According to r2SCAN+rVV10//rev-vdW-DF2, the reaction Ru(tmm)(CO)3* → Ru(CH2C(CH)CH2)(CO)3* + H* on Ru(10-15) (tmm: trimethylenemethane) (remark: this method puts whole depositions too far uphill) has an energy change of the surface reaction, each species adsorbed on its own of -0.69 eV.
At the rev-vdW-DF2//r2SCAN+rVV10 level, the reaction [S]* + MoO2Cl2 → Cl* + [S]MoO2Cl* at a full inhibitor layer of hexanethiol (bound by HexSH → C6H13* + S* + ½ H2; 2.6 per nm²) on bare Mo(110) slab (surface cell area 1.54 nm²) (remark: not checked against measurements) shows an energy change of reaction from isolated reactants to adsorbed products of -1.86 eV and a reaction energy including product desorption, relative to the separated reactants of 3.71 eV.
At the rev-vdW-DF2//r2SCAN+rVV10 level, the reaction HfCl4 → HfCl3* + Cl* (opening one of the surface's Si-O bonds) on α-cristobalite SiO2(101) with a surface Si-H density of 4.9 nm⁻² (surface cell area 1.63 nm²) (remark: not checked against measurements) shows an energy change of reaction from isolated reactants to adsorbed products of 0.75 eV.
At the rev-vdW-DF2//r2SCAN+rVV10 level, the reaction F* + H* → HF (ligand's removal by adsorbed hydrogen; following HF → F* + H*) on uncovered Cu(111) surface (0.88 nm² supercell) (remark: not checked against measurements) shows a reaction energy including product desorption of 0.31 eV, a reaction energy to the adsorbed products, before desorption of 0.18 eV and a desorption energy E_des (gaseous product) of 0.13 eV.